HSE06 on r2SCAN geometries predicts that a Ga atom (bonded to 4 O at 1.84 to 1.92 Å) in low-density amorphous InGaZnO<sub>4</sub> (5.53 g/cm³) (no defects, quench #4) (remark: such values missed their lab check; a learned potential made the glass) has a ⁷¹Ga quadrupole coupling constant (C_Q) of 13.7 MHz.